Simulation summary

## cubic Y2O3 (Ia-3), vanadium (V, which isn't a vacancy) on Y's site, on the Y site with 6 O neighbours at a mean 2.28 Å, net spin 1 μB at charge +3 and 0 μB at charge +2
DFT (r2SCAN) results
remark: one charge would lose its carrier to a band; the host itself traps this carrier about as well; this method missed its lab check
transition level above valence band (+3/+2): -0.39 eV
transition level below conduction band (+3/+2): 5.06 eV

## Zn substitutional at the Hf site of freestanding single-layer 1T-HfS2
r²SCAN+rVV10 results
remark: such values missed their lab check
transition level above valence band (+2/0): -0.01 eV
transition level below conduction band (+2/0): 1.63 eV
transition level relative to the vacuum level (+2/0): -6.72 eV
transition level above valence band (0/-2): 0.75 eV
transition level below conduction band (0/-2): 0.88 eV
transition level relative to the vacuum level (0/-2): -5.96 eV

## MgZnSe2 (P-4m2, no. 115), substitutional Hf on the Zn site (Hf_Zn), an ordered alloy
hybrid DFT (HSE06) results
remark: spin-orbit coupling matters here, and is left out; less sure for a partly filled d or f shell; the host's gap may be too narrow
transition level above valence band (+2/+1): 1.97 eV
transition level below conduction band (+2/+1): 0.97 eV
transition level above valence band (+1/0): 2.76 eV
transition level below conduction band (+1/0): 0.18 eV

## bixbyite In2O3 (Ia-3), N on O's site next to interstitial H, net spin 0 μB at charge +2 and 1 μB at charge +1, in a metastable form at charge +2
DD-r²SCAN results
remark: one charge is never the lowest (negative U)
transition level above valence band (+2/+1): 1.37 eV
transition level below conduction band (+2/+1): 2.15 eV

## baddeleyite-type HfO2, substitutional W on the Hf site neighboring an O monovacancy (W_Hf–V_O), on the O site with 4 Hf neighbours at a mean 2.20 Å, net spin 2 μB at charge 0 and 3 μB at charge -1, in a metastable form at charge -1
DFT (r2SCAN) results
remark: this method missed its lab check
transition level above valence band (0/-1): 4.39 eV
transition level below conduction band (0/-1): 0.20 eV

## chromium adatom on free-standing single-layer phosphorene
r²SCAN+rVV10 results
remark: depends on the cell's size; the same atoms are lower as another defect; such values missed their lab check
transition level above valence band (0/-1): 1.24 eV
transition level below conduction band (0/-1): -0.21 eV
transition level relative to the vacuum level (0/-1): -3.95 eV

## rhombohedral BaTiO3, substitutional Br on the O site (Br_O)
DD-RSH-CAM results
remark: this method missed its lab check
transition level above valence band (+1/0): 4.29 eV
transition level below conduction band (+1/0): 0.90 eV

## diamond cubic Si (Fd-3m, no. 227), substitutional Ga neighboring substitutional Se (Ga_Si–Se_Si), in its lowest form at each charge
DD-r²SCAN results
transition level above valence band (+1/0): 0.86 eV
pressure coefficient of the transition level's height above the valence band (+1/0): -5 meV/GPa
pressure coefficient of the transition level's depth below the conduction band (+1/0): -12 meV/GPa

## beta-Si3N4, substitutional Tc on the Si site (Tc_Si), net spin 1 μB at charge +2 and 2 μB at charge +1
DD-r²SCAN results
transition level above valence band (+2/+1): 0.55 eV
transition level below conduction band (+2/+1): 6.41 eV

## interstitial Ni in a-C:H (36 at.% H), mean over cells' lowest sites
PBEsol on r²SCAN geometries results
remark: not checked against measurements; the glass is a bond-switching model; inside a band
transition level above valence band (+1/0): -0.08 eV
transition level above valence band (0/-1): 2.28 eV

## C (Fd-3m), interstitial C, net spin 1 μB at charge -1 and 0 μB at charge -2, in a metastable form at charge -2
hybrid DFT (HSE06) results
remark: one charge would lose its carrier to a band
transition level above valence band (-1/-2): 5.39 eV
transition level below conduction band (-1/-2): -0.10 eV

## wurtzite GaN, substitutional F on the N site neighboring substitutional Mg on the Ga site (F_N–Mg_Ga), in its lowest form at each charge
DD-r²SCAN results
remark: not checked against measurements
transition level above valence band (+1/-1): 3.30 eV
pressure coefficient of the transition level's height above the valence band (+1/-1): 0 meV/GPa
pressure coefficient of the transition level's depth below the conduction band (+1/-1): 37 meV/GPa

## MgZn7Se8 (F-43m, no. 216), substitutional Cu on the Mg site (Cu_Mg), an ordered alloy
r²SCAN with HSE06 band edges + a polaron self-interaction correction results
remark: less sure for a partly filled d or f shell; the host's gap may be too narrow; this method missed its lab check
transition level above valence band (0/-1): 1.28 eV
transition level below conduction band (0/-1): 1.22 eV

## zircon (ZrSiO4), substitutional Ce on the Si site (Ce_Si)
hybrid DFT (HSE06) results
remark: less sure for a partly filled d or f shell; a charge may not be stable; the host's gap may be too narrow; not checked against measurements
transition level above valence band (0/-1): 4.57 eV
transition level below conduction band (0/-1): 1.89 eV

## chromium ad-atom on a free-standing InSe sheet one layer thick
r²SCAN+rVV10 + spin-orbit coupling results
remark: such values missed their lab check
transition level above valence band (+2/+1): -0.45 eV
transition level below conduction band (+2/+1): 2.50 eV
transition level relative to the vacuum level (+2/+1): -6.69 eV
transition level above valence band (+1/0): 1.27 eV
transition level below conduction band (+1/0): 0.78 eV
transition level relative to the vacuum level (+1/0): -4.97 eV

## 4H-SiC (P6_3mc, no. 186), substitutional vanadium on the Si site neighboring a native C interstitial, in its lowest form at each charge
DFT (r2SCAN) results
remark: the spin is unsure; not checked against measurements
transition level above valence band (+1/0): 0.91 eV
pressure coefficient of the transition level's height above the valence band (+1/0): 7 meV/GPa
pressure coefficient of the transition level's depth below the conduction band (+1/0): -5 meV/GPa

## zinc-blende InP, substitutional Ga on the P site (Ga_P), in its lowest form at each charge
DD-r²SCAN results
remark: the same atoms are lower as another defect; the spin is unsure
transition level above valence band (+1/0): 0.50 eV
pressure coefficient of the transition level's height above the valence band (+1/0): -15 meV/GPa
pressure coefficient of the transition level's depth below the conduction band (+1/0): 103 meV/GPa

## B_i (intralayer) in free-standing monolayer 1T-SnS2
r²SCAN+rVV10 + spin-orbit coupling results
remark: depends on the cell's size; a carrier spreads over the cell; such values missed their lab check
transition level above valence band (+1/0): 1.51 eV
transition level below conduction band (+1/0): 0.45 eV
transition level relative to the vacuum level (+1/0): -5.60 eV

## in-layer Ru interstitial defect in free-standing ML 2H-WSe2
r²SCAN+rVV10 results
remark: the same atoms are lower as another defect; such values missed their lab check
transition level above valence band (+1/0): 0.05 eV
transition level below conduction band (+1/0): 1.65 eV
transition level relative to the vacuum level (+1/0): -5.29 eV
transition level above valence band (0/-1): 1.16 eV
transition level below conduction band (0/-1): 0.54 eV
transition level relative to the vacuum level (0/-1): -4.19 eV

## luzonite Ga3AlAs4, substitutional W on the Al site (W_Al), an ordered alloy
r²SCAN with HSE06 band edges results
remark: spin-orbit coupling matters here, and is left out; less sure for a partly filled d or f shell
transition level above valence band (+1/0): 1.01 eV
transition level below conduction band (+1/0): 0.66 eV
transition level above valence band (0/-1): 1.37 eV
transition level below conduction band (0/-1): 0.30 eV

## interstitial Sn in amorphous Ta3N5, mean over cells' lowest sites
r²SCAN+rVV10 on r²SCAN geometries results
remark: not checked against measurements; a learned potential made the glass
transition level above valence band (+4/+2): 1.11 eV

## interstitial Ti in amorphous HfO2, mean over cells' lowest sites
HSE06 on r²SCAN geometries results
remark: not checked against measurements; a learned potential made the glass; an electronic state is unsure; charge or spin leaves the guest in some cells; this method may prefer other sites
transition level above valence band (+2/+1): 3.97 eV

## 3C-GaP, substitutional Sr on the Ga site (Sr_Ga)
DD-RSH-CAM results
remark: not converged with the cell's size; this method missed its lab check
transition level above valence band (+1/0): 0.47 eV
transition level below conduction band (+1/0): 1.84 eV

## HfZrO4 (Pc, no. 7), substitutional Ga on the Hf site neighboring an O monovacancy (Ga_Hf–V_O), on the O site with 2 Hf + 1 Zr neighbours at a mean 2.11 Å, net spin 0 μB at charge +1 and 1 μB at charge 0, in a metastable form at charge +1
DD-r²SCAN results
remark: one charge is never the lowest (negative U)
transition level above valence band (+1/0): 4.47 eV
transition level below conduction band (+1/0): 1.86 eV